r2SCAN on HSE06 geometries run on MgO (space group Fm-3m), Ga on Mg's site next to Ti on Mg's site, charge 0, spin 1/2, about C2v symmetry, nucleus: O with 5 Mg at 2.10 to 2.14 Å and 1 Ti at 2.11 Å, 2.11 Å from the atom with the most spin, mean of 2 alike (remark: this charge is never the stable one) finished: CQ(¹⁷O) = 1.09 MHz, atomic spin population (Voronoi partitioning) = 0.034 electrons
PBEsol on HSE06 geometries run on HfSiO4 (space group I41/amd), Cu on Hf's site, charge -2, spin 1/2, about C2v symmetry, nucleus: O with 1 Si at 1.61 Å, 1 Cu at 2.11 Å and 1 Hf at 2.17 Å, 2.11 Å from the atom with the most spin, mean of 2 alike (remark: the sign means little, as η is near 1) finished: CQ(¹⁷O) = 3.22 MHz
PBEsol on HSE06 geometries run on anatase (titanium dioxide), Y incorporated on the Ti sublattice, charge 0, spin 1/2, about C2v symmetry, nucleus: O with 3 Ti at 1.91 to 2.00 Å, 2.67 Å from the atom with the most spin, mean of 4 alike (remark: a lower, rearranged state exists; the sign means little, as η is near 1) finished: CQ(¹⁷O) = 1.14 MHz
r2SCAN on HSE06 geometries run on monoclinic gallium oxide, complex formed by C incorporated on the O sublattice and C incorporated on the O sublattice, charge +1, spin 1/2, on the O site with 3 Ga at a mean 1.91 Å and the O site with 3 Ga at a mean 1.91 Å, about Ci symmetry, nucleus: O with 3 Ga at 1.81 to 1.95 Å, 3.36 Å from the atom with the most spin, mean of 2 alike finished: CQ(¹⁷O) = 6.60 MHz, atomic spin population (Voronoi partitioning) = 0.017 electrons
r2SCAN on HSE06 geometries run on monoclinic zirconia (space group P2_1/c), complex formed by C incorporated on the O sublattice and F incorporated on the O sublattice, charge 0, spin 1/2, on the O site with 4 Zr at a mean 2.21 Å and the O site with 3 Zr at a mean 2.09 Å, about C1 symmetry, nucleus: O with 4 Zr at 2.15 to 2.30 Å, 2.59 Å from the atom with the most spin (remark: this charge is never the stable one) finished: CQ(¹⁷O) = -1.06 MHz, atomic spin population (Voronoi partitioning) = 0.063 electrons
r2SCAN on HSE06 geometries run on rutile tin dioxide (space group P4_2/mnm), complex formed by Al incorporated on the Sn sublattice and Ta incorporated on the Sn sublattice, charge +1, spin 1/2, about Cs symmetry, nucleus: O with 1 Al at 2.03 Å and 2 Sn at 2.21 to 2.25 Å, with the most spin finished: CQ(¹⁷O) = -8.76 MHz, atomic spin population (Voronoi partitioning) = 0.684 electrons
r2SCAN on HSE06 geometries run on monoclinic HfO2 (space group P21/c), N on O's site next to Sn on Hf's site, charge 0, spin 1/2, on the O site with 3 Hf at a mean 2.08 Å, about C1 symmetry, nucleus: O with 3 Hf at 2.03 to 2.14 Å, 2.87 Å from the atom with the most spin (remark: this charge is never the stable one) finished: CQ(¹⁷O) = -0.66 MHz, atomic spin population (Voronoi partitioning) = 0.030 electrons
r2SCAN on HSE06 geometries run on alpha-alumina (space group R-3c), complex formed by La incorporated on the Al sublattice and Y incorporated on the Al sublattice, charge +2, spin 1, about C1 symmetry, nucleus: O with 3 Al at 1.88 to 1.97 Å, 1 O at 2.14 Å and 1 Y at 2.52 Å, 7.27 Å from the atom with the most spin finished: CQ(¹⁷O) = -6.87 MHz, atomic spin population (Voronoi partitioning) = 0.460 electrons
PBEsol on HSE06 geometries run on B4 zinc oxide, Ir incorporated on the Zn sublattice, charge 0, spin 3/2, about C3v symmetry, nucleus: O with 4 Zn at 1.96 to 1.98 Å, 5.02 Å from the atom with the most spin, mean of 6 alike (remark: the sign means little, as η is near 1) finished: CQ(¹⁷O) = 0.11 MHz
r2SCAN on HSE06 geometries run on alpha-quartz silica, complex formed by Hf incorporated on the Si sublattice and interstitial O, charge +2, spin 1, about C1 symmetry, nucleus: O with 2 Si at 1.57 to 1.64 Å, 3.14 Å from the atom with the most spin finished: CQ(¹⁷O) = -5.08 MHz, atomic spin population (Voronoi partitioning) = 0.010 electrons
r2SCAN on HSE06 geometries run on zircon-type ZrSiO4, complex formed by H at an interstitial site and H at an interstitial site, charge +1, spin 1/2, about C1 symmetry, nucleus: O with 1 Si at 1.61 Å and 2 Zr at 2.16 to 2.21 Å, 2.16 Å from the atom with the most spin (remark: this charge is never the stable one; the sign means little, as η is near 1) finished: CQ(¹⁷O) = -2.59 MHz
r2SCAN on HSE06 geometries run on HZO (HfZrO4) (space group Pc), complex formed by Al incorporated on the Hf sublattice and Al incorporated on the Zr sublattice, polar orthorhombic phase, Hf and Zr in alternate (001) planes, charge -1, spin 1/2, about C1 symmetry, nucleus: O with 1 Al at 1.95 Å, 1 Hf at 2.04 Å and 1 Zr at 2.17 Å, 2.46 Å from the atom with the most spin (remark: this charge is never the stable one) finished: CQ(¹⁷O) = -1.33 MHz, atomic spin population (Voronoi partitioning) = 0.131 electrons
r2SCAN on HSE06 geometries run on alpha-quartz germanium dioxide, complex formed by N incorporated on the O sublattice and N incorporated on the O sublattice, charge -1, spin 1/2, about C1 symmetry, nucleus: O with 2 Ge at 1.72 to 1.79 Å, 5.78 Å from the atom with the most spin (remark: this charge is never the stable one) finished: CQ(¹⁷O) = -7.79 MHz, atomic spin population (Voronoi partitioning) = 0.007 electrons
r2SCAN on HSE06 geometries run on hexagonal La2O3 (space group P-3m1), Zn on La's site, charge +1, spin 1, about Cs symmetry, nucleus: O with 5 La at 2.70 to 2.78 Å and 4 O at 2.95 to 3.11 Å, with the most spin, mean of 2 alike (remark: a lower, rearranged state exists) finished: CQ(¹⁷O) = -14.1 MHz, atomic spin population (Voronoi partitioning) = 0.789 electrons